- C$_4$H$_{14}$O$_6$P$_2$Sn (No. 14): r2SCAN + SOC valence spin splitting 0.00 meV, valence spin splitting coefficient α 0.00 eV Å, conduction spin splitting 0.00 meV, conduction spin splitting coefficient α 0.00 eV Å
- CdBa$_2$SbP (No. 11): r2SCAN + SOC valence spin splitting 0.00 meV, valence spin splitting coefficient α 0.00 eV Å, conduction spin splitting 0.00 meV, conduction spin splitting coefficient α 0.00 eV Å
- Rb2SnBrCl5 (I4mm): r2SCAN + SOC valence spin splitting 0.00 meV, conduction spin splitting 0.00 meV
- Ba$_2$B$_4$Se$_{13}$ (No. 14): r2SCAN + SOC valence spin splitting 0.00 meV, valence spin splitting coefficient α 0.00 eV Å, conduction spin splitting 0.00 meV, conduction spin splitting coefficient α 0.00 eV Å
- C$_{19}$H$_{12}$ClF$_3$O$_3$ (No. 2): r2SCAN + SOC valence spin splitting 0.00 meV, valence spin splitting coefficient α 0.00 eV Å, conduction spin splitting 0.00 meV, conduction spin splitting coefficient α 0.00 eV Å
- BaTiS3 (Cmc21): r2SCAN + SOC valence spin splitting 0.00 meV, conduction spin splitting 0.00 meV, conduction spin splitting coefficient α 0.07 eV Å
- C16H16N2O5Zn (P-1): r2SCAN + SOC valence spin splitting 0.00 meV, valence spin splitting coefficient α 0.00 eV Å, conduction spin splitting 0.00 meV, conduction spin splitting coefficient α 0.00 eV Å
- LiBa$_4$CuO$_{10}$C$_2$ (No. 121): r2SCAN + SOC valence spin splitting 0.00 meV, conduction spin splitting 0.00 meV
- AuCs$_4$IBr$_2$ (No. 10): r2SCAN + SOC valence spin splitting 0.00 meV, valence spin splitting coefficient α 0.00 eV Å, conduction spin splitting 0.00 meV, conduction spin splitting coefficient α 0.00 eV Å
- AlInLi$_2$F$_6$ (No. 44): r2SCAN + SOC valence spin splitting 0.00 meV, conduction spin splitting 0.00 meV, conduction spin splitting coefficient α 0.10 eV Å
- half-Heusler FeTaSb: r2SCAN + SOC valence spin splitting 7 meV, valence spin splitting coefficient α 0.14 eV Å, conduction spin splitting 0.00 meV
- Ti$_2$Sc$_2$O$_5$S$_2$ (No. 139): r2SCAN + SOC valence spin splitting 0.00 meV, valence spin splitting coefficient α 0.00 eV Å, conduction spin splitting 0.00 meV, conduction spin splitting coefficient α 0.00 eV Å
- ZnAgBr$_3$ (No. 12): r2SCAN + SOC valence spin splitting 0.00 meV, valence spin splitting coefficient α 0.00 eV Å, conduction spin splitting 0.00 meV, conduction spin splitting coefficient α 0.00 eV Å
- In2ZrF6 (P-3m1): r2SCAN + SOC valence spin splitting 0.00 meV, valence spin splitting coefficient α 0.00 eV Å, conduction spin splitting 0.00 meV, conduction spin splitting coefficient α 0.00 eV Å
- SrPH (No. 160): r2SCAN + SOC valence spin splitting 0.00 meV, conduction spin splitting 0.00 meV, conduction spin splitting coefficient α 0.05 eV Å
- ZnLi$_2$F$_4$ (No. 12): r2SCAN + SOC valence spin splitting 0.00 meV, valence spin splitting coefficient α 0.00 eV Å, conduction spin splitting 0.00 meV, conduction spin splitting coefficient α 0.00 eV Å